crystal  space group  case  method  remark  result  measured
ordered W0.5Mo0.5Te2  -  2D sheet, biaxially strained in plane by +0.8%  PET-OMat-S (machine-learned potential)  without LO-TO splitting  maximum zone-center phonon frequency (no LO-TO splitting) 279 cm^-1  -
monoclinic cesium hydrogen sulfate  -  (100) plane strained biaxially by -1.5%, remaining dimensions unchanged  PBE  -  calculated bandgap 5.50 eV  -
tetragonal Ba2Mn3As2O2  I-4m2  -3% strain along [110], no Poisson relaxation  PBE  -  magnetic moment 0.44 Bohr magnetons per atom  -
GdNi4Ga4Al4  I4/mmm  -  PBE+U  -  magnetic moment 0.55 Bohr magnetons per atom  -
trigonal TiSiC2  P3m1  +0.75% (0001) biaxial strain  PBEsol  -  cell volume per atom 11.5 Å³ per atom  -
B2 thorium monoarsenide  -  -  r2SCAN+D3(BJ)-ATM  -  D(E) averaged from about 0.2 eV below to about 0.2 eV above E_F 0.773 states/eV per atom; average Fermi velocity 4.866 10⁵ m/s  -
orthorhombic GeSi5  Pmma  at p = 1.5 GPa  GFN1-xTB (tight binding)  -  calculated bandgap 0.39 eV  -
CdZn3S2Se2  P3m1  -2.4% biaxial strain in the (0001) plane  PBE  doubtful  mean high-frequency relative permittivity 7.078; long-wavelength refractive index n_∞ averaged over polarisation directions 2.660  -
Mn2Sb  P4/nmm  +4.5% shear strain between [001] and [110]  revTPSS  not the ground state  magnetic moment 1.78 Bohr magnetons per atom  unstrained Mn2Sb (Cu2Sb (C38) type, P4/nmm): saturation moment per atom 0.624 μB (extrapolated to 0 K, magnetization)
β-gallium(II) sulfide  -  (0001) plane strained biaxially by +3%, remaining dimensions unchanged  HSE06@PBE  -  calculated bandgap 1.87 eV  unstrained GaS (P63/mmc): band gap 2.5 eV
B3 silver bromide  -  -  PBE+D3(BJ)  -  calculated smallest direct gap 1.124 eV  AgBr (phase not stated): smallest direct gap 4.44 eV (4.2 K, exciton peak plus binding energy, optical absorption)
cubic Sr2TiSnO6  Fm-3m  +1% axial strain in the [110] direction  rigid-ion Morse (force field)  -  cell volume per atom 12.8 Å³ per atom  -
1T-platinum diselenide  P-3m1  -1% axial strain in the [1-100] direction  PBE+D3(BJ)  -  D(E) averaged from about 0.2 eV below to about 0.2 eV above E_F 0.238 states/eV per atom; strain energy 0.835 meV atom⁻¹; uniaxial stress (tension positive) -1.341 GPa  -
InAlPSb  Pmm2  +2% biaxial strain in the (001) plane  PBE  -  cell volume per atom 28.3 Å³ per atom  -
trigonal titanium dioxide (TiO2)  P3_121  -  GFN1-xTB (tight binding)  -  energy difference ΔE with respect to the P6222 phase 0.00 meV atom⁻¹  -
RbAgI2  P-3m1  at 3 GPa  r2SCAN  -  cell volume per atom 33.8 Å³ per atom  -
PbSiC2  P3m1  -0.5% biaxial strain in the (10-10) plane  GW (G0W0@PBE)  -  calculated smallest direct gap 1.184 eV  -
orthorhombic ordered Mg0.5Cd0.5Se0.25Te0.75  Pmmm  -  PET-OMat-S (machine-learned potential)  -  bulk modulus 49 GPa  -
Na2BiSbO4  P1  -  LAK  doubtful: it includes the strain energy of another functional's geometry  total energy with respect to the C2 configuration with 100% unlike-atom pairs 8.663 meV atom⁻¹  -
trigonal Ge2SbAsSe5  P3m1  -  rev-vdW-DF2  -  formation energy per atom -0.22 eV per atom  -
cubic Co15Ni8B6  Fm-3m  -  PBE  -  cell volume per atom 9.7 Å³ per atom  -
KScZr2O6  I-42m  -  SevenNet-0 (machine-learned potential)  -  formation energy per atom -3.03 eV per atom  -
tetragonal ordered PbZr0.5Ti0.5O3  P4mm  +2.4% (001) biaxial strain  r2SCAN  -  cell volume per atom 13.9 Å³ per atom  -
rhombohedral zinc tin arsenide (ZnSnAs2)  R3m  -  LDA  -  formation energy per atom -0.06 eV per atom  ZnSnAs2 (I-42d): formation enthalpy -0.152 eV/atom